3C-SiC (F-43m) with Sb on 1.56% of the Si sites (7.6×10²⁰ cm⁻³), periodic array of neutral dopants, at the undoped r2SCAN lattice, no spin-orbit coupling
functional: r²SCAN
remark: not checked against measurements
doped-to-undoped band velocity ratio at the Fermi surface, corrected for supercell band folding: 0.99
Bloch spectral weight of the unfolded band at the Fermi level E$_{F}$: 99 %
contribution of antimony orbitals to the band on the Fermi surface (FS): 4.7 %
projected weight of the undoped band on the atom to be replaced, at the Fermi surface: 1.1 %

3C polytype of SiC (F-43m) in which tin substitutes for 1.56% of the carbon atoms (7.6×10²⁰ dopants per cm³), non-SOC calculation, ordered array of neutral impurities, host at its undoped r2SCAN lattice constants
functional: r²SCAN
remark: not checked against measurements
CB velocity ratio (doped/undoped, corrected for zone folding, at the E$_{F}$ expected for 1 e⁻ per dopant): 1
conduction-band spectral weight after unfolding, at the energy one electron per impurity atom would reach: 92 %
Sn contribution to the conduction band at the energy reached by filling it with one electron per dopant: 2.6 %
contribution of the replaced host atom to the conduction band before doping, at the Fermi level for one electron per dopant: 0.4 %

silicon (space group Fd-3m) substitutionally doped with bismuth to 7.7×10²⁰ atoms/cm³ (1.56 atomic percent), non-SOC calculation, ordered array of neutral impurities, host at its undoped r2SCAN lattice constants
functional: TASK on r²SCAN geometries
remark: not checked against measurements; the mass is rough, as the band is strongly mixed
doped-to-undoped band velocity ratio at the Fermi surface, corrected for supercell band folding: 0.98

Ge-doped InGaZnO$_{4}$ (R3m, 11.1% of In sites substituted, 1.4×10²¹ cm⁻³), layered Ga/Zn ordering, periodically repeated neutral impurities, r2SCAN lattice of the pure host crystal, spin-orbit coupling not included
functional: TASK on r²SCAN geometries
remark: not checked against measurements
doped-to-undoped band velocity ratio at the Fermi surface, corrected for supercell band folding: 0.99
Bloch spectral weight of the unfolded band at the Fermi level E$_{F}$: 95 %
contribution of germanium orbitals to the band on the Fermi surface (FS): 4.9 %
projected weight of the undoped band on the atom to be replaced, at the Fermi surface: 2.8 %

InGaZnO4 (R3m) with Ti on 11.1% of the Zn sites (1.4×10²¹ cm⁻³), crystal with Ga and Zn in separate layers, periodic array of neutral dopants, at the undoped r2SCAN lattice, no spin-orbit coupling
functional: r²SCAN
remark: not checked against measurements; dopant states pin the Fermi level, so the carrier count is an estimate
CB velocity ratio (doped/undoped, corrected for zone folding, at the E$_{F}$ expected for 1 e⁻ per dopant): 0.93
conduction-band spectral weight after unfolding, at the energy one electron per impurity atom would reach: 85 %
Ti contribution to the conduction band at the energy reached by filling it with one electron per dopant: 7.8 %
contribution of the replaced host atom to the conduction band before doping, at the Fermi level for one electron per dopant: 0.8 %

GaAs (F-43m) with a substitutional bismuth concentration of 1.4×10²¹ cm⁻³ (6.25% of the arsenic sublattice), non-SOC calculation, ordered array of neutral impurities, host at its undoped r2SCAN lattice constants
functional: LAK on r²SCAN geometries
remark: not checked against measurements
CB velocity ratio (doped/undoped, corrected for zone folding, at the E$_{F}$ expected for 1 e⁻ per dopant): 1.02
conduction-band spectral weight after unfolding, at the energy one electron per impurity atom would reach: 96 %
Bi contribution to the conduction band at the energy reached by filling it with one electron per dopant: 2.2 %
contribution of the replaced host atom to the conduction band before doping, at the Fermi level for one electron per dopant: 2.4 %

heavily germanium-doped ZnO (P63mc, 6.25% of the zinc replaced, 2.6×10²¹ dopant atoms/cm³), non-SOC calculation, ordered array of neutral impurities, host at its undoped r2SCAN lattice constants
functional: r²SCAN
remark: not checked against measurements
CB velocity ratio (doped/undoped, corrected for zone folding, at the E$_{F}$ expected for 1 e⁻ per dopant): 0.87
conduction-band spectral weight after unfolding, at the energy one electron per impurity atom would reach: 62 %
Ge contribution to the conduction band at the energy reached by filling it with one electron per dopant: 8.7 %
contribution of the replaced host atom to the conduction band before doping, at the Fermi level for one electron per dopant: 2.6 %

germanium (space group Fd-3m) substitutionally doped with bismuth to 2.0×10²⁰ atoms/cm³ (0.463 atomic percent), neutral dopants on a regular lattice, r2SCAN cell of the dopant-free crystal, SOC off, L valley used for the CBM
functional: TASK on r²SCAN geometries
remark: not checked against measurements
doped-to-undoped band velocity ratio at the Fermi surface, corrected for supercell band folding: 0.95
Bloch spectral weight of the unfolded band at the Fermi level E$_{F}$: 90 %
contribution of bismuth orbitals to the band on the Fermi surface (FS): 3.0 %
projected weight of the undoped band on the atom to be replaced, at the Fermi surface: 0.5 %

cubic SiC (3C, F-43m) with 3.12% of the silicon atoms replaced by gallium (1.5×10²¹ cm⁻³), non-SOC calculation, ordered array of neutral impurities, host at its undoped r2SCAN lattice constants
functional: LAK on r²SCAN geometries
remark: not checked against measurements
doped-to-undoped band velocity ratio at the Fermi surface, corrected for supercell band folding: 0.95
Bloch spectral weight of the unfolded band at the Fermi level E$_{F}$: 76 %
contribution of gallium orbitals to the band on the Fermi surface (FS): 6.2 %
projected weight of the undoped band on the atom to be replaced, at the Fermi surface: 0.9 %

ZnO (P63mc) with Lu on 2.78% of the Zn sites (1.2×10²¹ cm⁻³), periodic array of neutral dopants, at the undoped r2SCAN lattice, no spin-orbit coupling
functional: HSE06 on r²SCAN geometries
remark: not checked against measurements
doped-to-undoped band velocity ratio at the Fermi surface, corrected for supercell band folding: 1.02
Bloch spectral weight of the unfolded band at the Fermi level E$_{F}$: 99 %
contribution of lutetium orbitals to the band on the Fermi surface (FS): 1.6 %
projected weight of the undoped band on the atom to be replaced, at the Fermi surface: 1.3 %

beryllium-doped InAs (F-43m) with a dopant concentration of 5.6×10²⁰ atoms/cm³ (3.12% of the indium replaced), periodic impurity array (q = 0), undoped r2SCAN+rVV10 latt. params., w/o SOC
functional: r²SCAN
remark: not checked against measurements
doped-to-undoped band velocity ratio at the Fermi surface, corrected for supercell band folding: 0.97
Bloch spectral weight of the unfolded band at the Fermi level E$_{F}$: 98 %
contribution of beryllium orbitals to the band on the Fermi surface (FS): 0.4 %
projected weight of the undoped band on the atom to be replaced, at the Fermi surface: 0.8 %

F-doped InGaZnO$_{4}$ (R3m, 6.25% of O sites substituted, 3.1×10²¹ cm⁻³), crystal with Ga and Zn in separate layers, periodic array of neutral dopants, site beside 1 Ga and 3 Zn, at the undoped r2SCAN lattice, site symmetry 3m, no spin-orbit coupling
functional: r²SCAN
remark: not checked against measurements; another form is close in energy, and other methods may prefer it
doped-to-undoped band velocity ratio at the Fermi surface, corrected for supercell band folding: 1
Bloch spectral weight of the unfolded band at the Fermi level E$_{F}$: 97 %
contribution of fluorine orbitals to the band on the Fermi surface (FS): 1.4 %
projected weight of the undoped band on the atom to be replaced, at the Fermi surface: 2.6 %

heavily sulfur-doped GaN (P63mc, 2.78% of the nitrogen replaced, 1.2×10²¹ dopant atoms/cm³), non-SOC calculation, ordered array of neutral impurities, host at its undoped r2SCAN lattice constants
functional: LAK on r²SCAN geometries
remark: not checked against measurements
doped-to-undoped band velocity ratio at the Fermi surface, corrected for supercell band folding: 0.99
Bloch spectral weight of the unfolded band at the Fermi level E$_{F}$: 96 %
contribution of sulfur orbitals to the band on the Fermi surface (FS): 0.8 %
projected weight of the undoped band on the atom to be replaced, at the Fermi surface: 1.7 %

In$_{2}$O$_{3}$ (cubic, Ia-3) with a substitutional Sc content of 9.5×10²⁰/cm³ (3.12% of In lattice sites), charge-neutral periodic doping, site bonded to 6 oxygen atoms, cell fixed to the undoped r2SCAN lattice, dopant site symmetry 2, no spin-orbit interaction
functional: HSE06 on r²SCAN geometries
remark: not checked against measurements; another form is close in energy, and other methods may prefer it
CB velocity ratio (doped/undoped, corrected for zone folding, at the E$_{F}$ expected for 1 e⁻ per dopant): 0.98
conduction-band spectral weight after unfolding, at the energy one electron per impurity atom would reach: 98 %
Sc contribution to the conduction band at the energy reached by filling it with one electron per dopant: 0.4 %
contribution of the replaced host atom to the conduction band before doping, at the Fermi level for one electron per dopant: 1.6 %

Ta-doped InGaZnO$_{4}$ (R3m, 11.1% of Ga sites substituted, 1.4×10²¹ cm⁻³), layered Ga/Zn ordering, periodically repeated neutral impurities, r2SCAN lattice of the pure host crystal, spin-orbit coupling not included
functional: r²SCAN
remark: not checked against measurements
doped-to-undoped band velocity ratio at the Fermi surface, corrected for supercell band folding: 0.98
Bloch spectral weight of the unfolded band at the Fermi level E$_{F}$: 94 %
contribution of tantalum orbitals to the band on the Fermi surface (FS): 2.3 %
projected weight of the undoped band on the atom to be replaced, at the Fermi surface: 2.0 %

antimony-doped SiGe (F-43m) with a dopant concentration of 7.3×10²⁰ atoms/cm³ (3.12% of the germanium replaced), ordered alloy supercell, periodic charge-neutral doping, pristine r2SCAN lattice constants, SOC not included
functional: LAK on r²SCAN geometries
remark: not checked against measurements
doped-to-undoped band velocity ratio at the Fermi surface, corrected for supercell band folding: 1
Bloch spectral weight of the unfolded band at the Fermi level E$_{F}$: 93 %
contribution of antimony orbitals to the band on the Fermi surface (FS): 5.7 %
projected weight of the undoped band on the atom to be replaced, at the Fermi surface: 1.7 %